Simulation summary

- InGaZnO₄ in the amorphous state, In atom (bonded to 6 O at 2.05 to 2.34 Å), undefected host, quenched structure no. 5: LAK on r²SCAN geometries (remark: such values missed their lab check, which had only other elements; a learned potential made the glass; the sign means little, as η is near 1) quadrupole coupling constant C_Q of ¹¹⁵In -266 MHz